PET-OMat-S+D3(BJ) (machine-learned potential) gives Se substituting for I in SbSI (Pnma) (1 in 8) a substitution energy of 1.3 eV. DFT-PBEsol predicts that CoSi2 (R-3m) (biaxially strained by -1% in the (111) plane) has a lattice constant a of 3.719 Å and a lattice constant c of 9.279 Å. DFT-r2SCAN gives TiPtNiAl3 (Amm2) a density of states within about 0.2 eV of the Fermi level of 0.474 states/eV per atom. PBE+U gives Li2CuMo2O8 (P-1) a largest spin moment on one atom of 0.703 μB. DFT-r2SCAN predicts that neutral H in an interstitial position (H(i)) in Ge5C (I-4m2) (30-atom supercell, Ge-rich conditions) (remark: doubtful: it includes the strain energy of another functional's geometry) has a defect formation energy of -0.2 eV. DFT-PBE predicts that a neutral P vacancy in Al3GaP4 (P-43m) (32-atom cell) has a mean outward shift of the defect site's first shell of neighbours of -0.174 Å and a largest shift of a host atom of 0.223 Å. non-SCC DFTB+LJ (tight binding) gives r-BN (R3m) a mean electron mass of 0.81 electron masses. HSE06@PBE predicts that Ga2Al4PAs5 (P3m1) has a calculated widest gap near the Fermi level of 1.909 eV and a calculated gap between filled and empty levels of 1.909 eV. DFT-r2SCAN predicts that the (010) surface plane of Ta2O5 (Cmmm) (thickness t = 6.5 Å) has an electron affinity of 3.5 eV. Measurements on Ta2O5 (phase not stated) find an electron affinity of 3.3 eV. DFT-PBEsol predicts that the (11-20) surface plane of TaInS2 (P-6m2) (thickness t = 4.9 Å) has a density of states within about 0.2 eV of the Fermi level of 0.481 states/eV per atom. DFT (LDA) predicts that the (001) surface plane of YN (Fm-3m) (thickness t = 12.1 Å) has an electron affinity of 3.4 eV. DFT-r2SCAN predicts that an atomically thin sheet of Bi4Sb2Te9 has a hole mass (harmonic mean over directions) of 0.489 m_e. DFT-PBEsol gives Ga replacing Ge (GaGe) (site 2 of 2) in SnGe2SiO8 (Cmm2) (12.5% Ga-doped) a lattice constant a of 6.262 Å, a lattice constant b of 6.351 Å, a lattice constant c of 5.867 Å, a mean distance from the doped site to its 6 nearest neighbours of 1.974 Å and a change in volume per atom of 0.543 %. PBE+D3(BJ) gives Al7SnTe2Se2S4 (Cm) (well-separated dopants) (remark: doubtful) an interaction energy of the pair (negative for attraction) of 0.093 eV. PBE+rVV10L predicts that a neutral vacancy on the Ba sublattice (VBa) in BaZrO3 (I4/mcm) (supercell of 30 atoms) (remark: doubtful: the moment doesn't fit the electron count, so bands are partly filled on this k-mesh) has a net spin moment of the cell of 1.824 μB and a largest spin moment on one atom of 0.113 μB. PET-OMat-S (machine-learned potential) gives a Rb-on-K substitution in KBi₂ (I4₁/amd) (under +3.6% of biaxial strain in the (001) plane, 1 in 8) a substitution energy of 0.0 eV.